Calculated properties

Compound & Space group & Functional & Result \\
\hline
VMn2Ru3 & P4/mmm & r2SCAN meta-GGA & volume-specific absorption cross-section σ_abs/V of a small sphere in H₂O (400–700 nm) 7.7 μm²/μm³; volume-specific absorption cross-section σ_abs/V of a small sphere in H₂O (700–1350 nm) 2.9 μm²/μm³ \\
Fe6O7F5 & Pm & r2SCAN+U shifted to the HSE06 gap & index of refraction at 42° to the a-axis for a wavelength of 589 nm 2.04; n(589 nm) at 46° from c 3.55; refractive index at 589 nm for light polarized along b 4.23 \\